Calculated properties

According to transition-state theory on r²SCAN+rVV10 with PBEsol's prefactor, a single Mo atom adsorbed on Cu(100) with 1/4 of the top-layer Cu atoms replaced by Mo (remark: not checked against measurements; the added element's arrangement is assumed; the prefactor is assumed, and may be tenfold off) has a rate per path of exchange with a surface atom (25 °C) of 2.1e+07 s⁻¹, a rate per path of exchange with a surface atom (100 °C) of 2.7e+08 s⁻¹, a rate per path of exchange with a surface atom (250 °C) of 4.8e+09 s⁻¹ and a rate per path of exchange with a surface atom (400 °C) of 2.4e+10 s⁻¹.